{"formula": "LiCaSb", "sg": "P-62m", "xc": "DFT-r2SCAN", "mean mass of the heavier carrier [mₑ]": 0.38}
{"formula": "Sr2Sb2O2Se3", "sg": "C2/m", "xc": "DFT-r2SCAN", "mean mass of the heavier carrier [mₑ]": 0.37}
{"formula": "ZnBe2I4Br2", "sg": "P42/m", "xc": "r2SCAN+rVV10", "mean mass of the heavier carrier [mₑ]": 2.33, "ratio of the heavier carrier's mean mass to the lighter one's": 2.62}
{"formula": "pyrostilpnite (Ag3SbS3)", "xc": "DFT-r2SCAN", "mean mass of the heavier carrier [mₑ]": 1.39, "ratio of the heavier carrier's mean mass to the lighter one's": 2.27}
{"formula": "Sr2PbSe3", "sg": "I4/mmm", "xc": "r2SCAN+rVV10", "mean mass of the heavier carrier [mₑ]": 0.25}
{"formula": "LiNbO2", "sg": "P6_3/mmc", "xc": "DFT-r2SCAN", "mean mass of the heavier carrier [mₑ]": 2.71}
{"formula": "CuZnSn3P5", "sg": "C2", "xc": "r2SCAN+rVV10", "mean mass of the heavier carrier [mₑ]": 0.32}
{"formula": "RhSeCl", "sg": "P6_3mc", "xc": "r2SCAN+rVV10", "mean mass of the heavier carrier [mₑ]": 1.90}
{"formula": "K2Pb2O3", "sg": "I2_13", "xc": "DFT-r2SCAN", "mean mass of the heavier carrier [mₑ]": 0.51}
{"formula": "AgP6I", "sg": "P-1", "xc": "DFT-r2SCAN", "mean mass of the heavier carrier [mₑ]": 0.64}
{"formula": "BaGa4As4O13", "sg": "I-4", "xc": "DFT-r2SCAN", "mean mass of the heavier carrier [mₑ]": 7.33, "ratio of the heavier carrier's mean mass to the lighter one's": 6.02}
{"formula": "Sb2O3", "sg": "Pnma", "xc": "DFT-r2SCAN", "mean mass of the heavier carrier [mₑ]": 0.97, "ratio of the heavier carrier's mean mass to the lighter one's": 1.01}
{"formula": "KNbS2", "sg": "P6_3/mmc", "xc": "DFT-r2SCAN", "mean mass of the heavier carrier [mₑ]": 0.86}
{"formula": "NaReO4", "sg": "I4_1/a", "xc": "DFT-r2SCAN", "mean mass of the heavier carrier [mₑ]": 4.48, "ratio of the heavier carrier's mean mass to the lighter one's": 1.47}
{"formula": "Y2CI2", "sg": "R-3m", "xc": "r2SCAN+rVV10", "mean mass of the heavier carrier [mₑ]": 0.74}
{"formula": "Ga3P3Se2S10", "sg": "P1", "xc": "r2SCAN+rVV10", "mean mass of the heavier carrier [mₑ]": 1.67, "ratio of the heavier carrier's mean mass to the lighter one's": 1.83}